Computed values

According to harmonic transition-state theory on optB88-vdW//rev-vdW-DF2, the reaction CHOH* → HCO* + H* on Co/Si-terminated CoSi2(110) (remark: the same calculation in rev-vdW-DF2 missed its lab check on barriers) has a log10 of the forward rate constant in s⁻¹ (200 °C) of 7.8, a log10 of the forward rate constant in s⁻¹ (300 °C) of 8.6, a log10 of the forward rate constant in s⁻¹ (400 °C) of 9.2 and a log10 of the backward rate constant in s⁻¹ (300 °C, per site at unit coverages) of 4.6.